DFT results

LAK on r²SCAN geometries gives an H atom (neighbours Ga at 1.67 Å (which has 3 O), Ga at 1.88 Å (3 O); nearest O at 2.71 and 2.72 Å) at an O vacancy holding one H (charge 0; as H on metal; the missing O was bonded to 3 Ga; nearest metals Ga at 1.8 Å, Ga at 1.9 Å, Ga at 2.8 Å, Ga at 2.9 Å and Zn at 3.4 Å) in amorphous oxide of Ga and Zn in the atomic ratio 5:1 (remark: not checked against measurements; a learned potential made the glass; the structure isn't a minimum in HSE06; this form is never the stable one in HSE06) an isotropic hyperfine coupling a_iso(¹H) of 74 MHz, an A_min(¹H) (hyperfine principal value of smallest magnitude) of 66.0 MHz, a principal value of A(¹H) with the second-largest magnitude of 66.0 MHz and a principal ¹H hyperfine coupling constant of greatest magnitude of 90.0 MHz.
HSE06 on r²SCAN geometries gives an H atom (neighbours Zn at 1.63 Å (which has 3 O), Ga at 1.83 Å (4 O); nearest O at 2.42 and 2.43 Å) at an O vacancy holding one H (charge 0; as H on metal; the missing O was bonded to 2 Ga and 2 Zn; nearest metals Zn at 1.4 Å, Ga at 1.9 Å, Ga at 2.3 Å, Zn at 2.6 Å and Zn at 3.0 Å) in amorphous In-Ga-Zn-O (In:Ga:Zn = 1:1:4) (remark: not checked against measurements; a learned potential made the glass; this form is never the stable one in HSE06) an isotropic hyperfine coupling a_iso(¹H) of 116 MHz, an A_min(¹H) (hyperfine principal value of smallest magnitude) of 112 MHz, a principal value of A(¹H) with the second-largest magnitude of 115 MHz and a principal ¹H hyperfine coupling constant of greatest magnitude of 121 MHz.
HSE06 on r²SCAN geometries gives an H atom (neighbours In at 1.95 Å (which has 5 O); nearest O at 2.05 and 2.26 Å) with the most spin in its sphere at interstitial H (charge 0; as H on metal; nearest metals In at 1.9 Å, Ga at 2.3 Å, In at 2.5 Å, Ga at 2.9 Å and In at 3.1 Å) in amorphous In-Ga oxide (In:Ga = 1:1) (remark: a learned potential made the glass; the structure isn't a minimum in HSE06; this form is never the stable one in HSE06) an isotropic hyperfine coupling a_iso(¹H) of 974 MHz, an A_min(¹H) (hyperfine principal value of smallest magnitude) of 968 MHz, a principal value of A(¹H) with the second-largest magnitude of 974 MHz and a principal ¹H hyperfine coupling constant of greatest magnitude of 980 MHz.
HSE06 on r²SCAN geometries predicts that an H atom (neighbours Zn at 1.64 Å (which has 3 O), In at 2.17 Å (5 O); nearest O at 2.58 and 2.75 Å) at an O vacancy holding one H (charge 0; as H on metal; the missing O was bonded to 2 In, 1 Ga and 1 Zn; nearest metals Zn at 1.9 Å, Ga at 1.9 Å, In at 2.0 Å, In at 2.4 Å and Zn at 3.2 Å) in a-InGaZnO4 cooled at a rate of 3 × 10¹² K/s (remark: not checked against measurements; a learned potential made the glass; it may ionize in a larger cell; this form is never the stable one in HSE06) has an isotropic hyperfine coupling a_iso(¹H) of 184 MHz, an A_min(¹H) (hyperfine principal value of smallest magnitude) of 180 MHz, a principal value of A(¹H) with the second-largest magnitude of 183 MHz and a principal ¹H hyperfine coupling constant of greatest magnitude of 190 MHz.
r2SCAN meta-GGA predicts that an H atom (neighbours Zn at 1.69 Å (which has 3 O), Zn at 1.70 Å (4 O); nearest O at 2.44 and 2.62 Å) at interstitial H (charge 0; as H on metal; nearest metals Zn at 1.7 Å, Zn at 1.7 Å, Ga at 2.9 Å, Zn at 3.0 Å and Zn at 3.1 Å) in amorphous oxide of Ga and Zn in the atomic ratio 1:5 (remark: a learned potential made the glass; the structure isn't a minimum in HSE06; this form is never the stable one in HSE06) has an isotropic hyperfine coupling a_iso(¹H) of 367 MHz, an A_min(¹H) (hyperfine principal value of smallest magnitude) of 365 MHz, a principal value of A(¹H) with the second-largest magnitude of 366 MHz and a principal ¹H hyperfine coupling constant of greatest magnitude of 369 MHz.
LAK on r²SCAN geometries predicts that an H atom (neighbours Ga at 1.57 Å (which has 3 O); nearest O at 2.66 and 2.73 Å) at an O vacancy holding one H (charge 0; as H on metal; the missing O was bonded to 1 In and 2 Ga; nearest metals Ga at 1.9 Å, In at 2.1 Å, Ga at 2.1 Å, Ga at 3.1 Å and Ga at 3.6 Å) in amorphous In-Ga oxide (In:Ga = 1:5) (remark: not checked against measurements; a learned potential made the glass; this form is never the stable one in HSE06) has an isotropic hyperfine coupling a_iso(¹H) of 64.3 MHz, an A_min(¹H) (hyperfine principal value of smallest magnitude) of 58.2 MHz, a principal value of A(¹H) with the second-largest magnitude of 59.6 MHz and a principal ¹H hyperfine coupling constant of greatest magnitude of 75.0 MHz.
LAK on r²SCAN geometries gives an H atom (neighbours In at 1.93 Å (which has 4 O), In at 2.03 Å (4 O); nearest O at 2.77 and 2.79 Å) at an O vacancy holding one H (charge 0; as H on metal; the missing O was bonded to 2 In and 1 Ga; nearest metals In at 1.8 Å, Ga at 1.9 Å, In at 2.4 Å, Ga at 3.2 Å and Ga at 3.3 Å) in amorphous oxide of In and Ga in the atomic ratio 1:2 (remark: not checked against measurements; a learned potential made the glass; it may ionize in a larger cell; this form is never the stable one in HSE06) an isotropic hyperfine coupling a_iso(¹H) of 159 MHz, an A_min(¹H) (hyperfine principal value of smallest magnitude) of 149 MHz, a principal value of A(¹H) with the second-largest magnitude of 152 MHz and a principal ¹H hyperfine coupling constant of greatest magnitude of 176 MHz.
r2SCAN meta-GGA predicts that an H atom (neighbours Zn at 1.67 Å (which has 3 O), In at 2.32 Å (5 O); nearest O at 2.72 and 2.74 Å) at an O vacancy holding one H (charge 0; as H on metal; the missing O was bonded to 1 In, 2 Ga and 1 Zn; nearest metals Ga at 1.7 Å, Ga at 1.9 Å, Zn at 1.9 Å, In at 2.6 Å and Ga at 3.2 Å) in amorphous In-Ga-Zn-O (In:Ga:Zn = 1:3:6) (remark: not checked against measurements; a learned potential made the glass; this form is never the stable one in HSE06) has an isotropic hyperfine coupling a_iso(¹H) of 231 MHz, an A_min(¹H) (hyperfine principal value of smallest magnitude) of 226 MHz, a principal value of A(¹H) with the second-largest magnitude of 228 MHz and a principal ¹H hyperfine coupling constant of greatest magnitude of 239 MHz.
r2SCAN meta-GGA gives an H atom (neighbours Zn at 1.70 Å (which has 2 O), Zn at 1.71 Å (3 O); nearest O at 2.91 and 2.93 Å) at an O vacancy holding two H (charge +1; as two H on metals; the missing O was bonded to 4 Zn; nearest metals Zn at 1.7 Å, Zn at 2.0 Å, Zn at 2.5 Å, Zn at 3.2 Å and Zn at 3.5 Å) in amorphous oxide of In and Zn in the atomic ratio 1:3 (remark: a learned potential made the glass; the structure isn't a minimum in HSE06; this form is never the stable one in HSE06) an isotropic hyperfine coupling a_iso(¹H) of 25.3 MHz, an A_min(¹H) (hyperfine principal value of smallest magnitude) of 23.1 MHz, a principal value of A(¹H) with the second-largest magnitude of 25.2 MHz and a principal ¹H hyperfine coupling constant of greatest magnitude of 27.4 MHz.
HSE06 on r²SCAN geometries gives an H atom (neighbours Zn at 1.67 Å (which has 3 O), Zn at 1.68 Å (4 O); nearest O at 2.91 and 2.95 Å) at an O vacancy holding one H (charge 0; as H on metal; the missing O was bonded to 1 In and 2 Zn; nearest metals Zn at 1.8 Å, Zn at 2.2 Å, Zn at 2.8 Å, In at 3.0 Å and Zn at 3.3 Å) in amorphous In-Ga-Zn-O (In:Ga:Zn = 1:1:2) (remark: not checked against measurements; a learned potential made the glass; it may ionize in a larger cell; this form is never the stable one in HSE06) an isotropic hyperfine coupling a_iso(¹H) of 24.6 MHz, an A_min(¹H) (hyperfine principal value of smallest magnitude) of 22.1 MHz, a principal value of A(¹H) with the second-largest magnitude of 22.4 MHz and a principal ¹H hyperfine coupling constant of greatest magnitude of 29.1 MHz.
r2SCAN meta-GGA gives an H atom (neighbours Zn at 1.71 Å (which has 3 O), Ga at 1.84 Å (3 O); nearest O at 2.47 and 2.51 Å) at an O vacancy holding one H (charge 0; as H on metal; the missing O was bonded to 2 Ga and 2 Zn; nearest metals Ga at 1.9 Å, Zn at 2.1 Å, Ga at 2.1 Å, Zn at 3.2 Å and Ga at 3.2 Å) in amorphous oxide of Ga and Zn in the atomic ratio 2:1 (remark: not checked against measurements; a learned potential made the glass; this form is never the stable one in HSE06) an isotropic hyperfine coupling a_iso(¹H) of 93 MHz, an A_min(¹H) (hyperfine principal value of smallest magnitude) of 88.0 MHz, a principal value of A(¹H) with the second-largest magnitude of 90.0 MHz and a principal ¹H hyperfine coupling constant of greatest magnitude of 101 MHz.
LAK on r²SCAN geometries predicts that an H atom (neighbours Zn at 1.68 Å (which has 4 O), In at 2.39 Å (5 O); nearest O at 2.44 and 2.60 Å) with the most spin in its sphere at interstitial H (charge 0; as H on metal; nearest metals Zn at 1.7 Å, In at 2.4 Å, Zn at 2.8 Å, In at 2.9 Å and Zn at 3.1 Å) in amorphous oxide of In and Zn in the atomic ratio 1:2 (remark: a learned potential made the glass; the structure isn't a minimum in HSE06; this form is never the stable one in HSE06) has an isotropic hyperfine coupling a_iso(¹H) of 703 MHz, an A_min(¹H) (hyperfine principal value of smallest magnitude) of 701 MHz, a principal value of A(¹H) with the second-largest magnitude of 703 MHz and a principal ¹H hyperfine coupling constant of greatest magnitude of 705 MHz.
LAK on r²SCAN geometries gives an H atom (neighbours Zn at 1.68 Å (which has 5 O); nearest O at 2.38 and 2.49 Å) with the most spin in its sphere at interstitial H (charge 0; as H on metal; nearest metals Zn at 1.7 Å, Zn at 2.4 Å, Ga at 2.6 Å, Zn at 2.9 Å and Ga at 3.0 Å) in amorphous Ga-Zn oxide (Ga:Zn = 1:1) (remark: a learned potential made the glass; this form is never the stable one in HSE06) an isotropic hyperfine coupling a_iso(¹H) of 904 MHz, an A_min(¹H) (hyperfine principal value of smallest magnitude) of 902 MHz, a principal value of A(¹H) with the second-largest magnitude of 904 MHz and a principal ¹H hyperfine coupling constant of greatest magnitude of 906 MHz.
HSE06 on r²SCAN geometries predicts that an H atom (neighbours Zn at 1.67 Å (which has 4 O), Zn at 1.73 Å (4 O); nearest O at 2.18 and 2.38 Å) with the most spin in its sphere at interstitial H (charge 0; as H on metal; nearest metals Zn at 1.7 Å, Zn at 1.7 Å, Zn at 2.6 Å, Zn at 2.8 Å and Zn at 2.9 Å) in amorphous In-Zn oxide (In:Zn = 1:5) (remark: a learned potential made the glass; this form is never the stable one in HSE06) has an isotropic hyperfine coupling a_iso(¹H) of 788 MHz, an A_min(¹H) (hyperfine principal value of smallest magnitude) of 787 MHz, a principal value of A(¹H) with the second-largest magnitude of 788 MHz and a principal ¹H hyperfine coupling constant of greatest magnitude of 791 MHz.